{"compound": "4H-SiC crystal grown in hydrogen (10^−1 bar, 2200 °C, anion share 1) with Al incorporated at 10^20.7 cm⁻³", "method": "Our DFT code (r²SCAN)", "remark": "hydrogen from H2 or its compound with the anion, whichever gives it the lower chemical potential", "log10 of the holes per cm³": 20.70, "acceptor level [eV]": 0.160, "supersaturation [eV]": 0.0489}
{"compound": "ZnTe grown at 900 °C (anion share 0.25) with As at a doping level of 10^18.3 cm⁻³", "method": "VASP (PBEsol)", "log10 of the holes per cm³": 18.42, "log10 of the compensating charge per cm³": 13.58, "supersaturation [eV]": -0.941}